Within HSE06 on r2SCAN geometries, a Zn atom (bonded to 4 O; 3.43 Å from the defect) at interstitial H (charge -1; as a hydroxyl; nearest metals Zn at 2.5 Å, In at 2.6 Å, Zn at 2.6 Å, In at 3.0 Å and Zn at 3.0 Å) in amorphous InGaZnO4 of low density (4.75 g/cm³) (remark: such values missed their lab check; a learned potential made the glass; it may ionize in a larger cell; metals trap two of the electrons, and in HSE06 such forms are almost never as stable as charge +1) is found to have a ⁶⁷Zn quadrupolar coupling constant C_Q of 37.3 MHz.